| compound | space group | case | theory | result |
|---|---|---|---|---|
| HgCdTe2 | #115 | - | Stillinger-Weber (force field) | average volume per atom 34 Å^3/atom |
| BaYbPBr | #160 | - | SevenNet-l3i5+D3(BJ) (machine-learned potential) | E_form -1.7 eV atom⁻¹ |
| B6N3AsP2 | #8 | - | PBEsol | volumetric mass density 3.818 g/cc; nearest-neighbor distance averaged over all atoms 1.681 Å; lattice constant a 15.20 Å; unit-cell edge length b 2.892 Å; c lattice constant 4.823 Å; interaxial angle β in the conventional cell 90.14 deg |
| SrCdBr4 | - | two-dimensional structure | PBE | lattice constant a 4.313 Å; unit-cell edge length b 7.468 Å; nearest-neighbor distance averaged over all atoms 2.873 Å; thickness excluding van der Waals radii 3.234 Å; mean interatomic distance between strontium and its 6 nearest neighbouring atoms 3.060 Å |